Calculated properties

Calculations on Al4 As3 Ga1 N2 (#160) ((0001)-plane biaxial strain: +1.5%, cell clamped out of plane) with r²SCAN yield a lowest q = 0 optical phonon frequency ν_opt (minus sign if imaginary) of 52.46 cm^-1.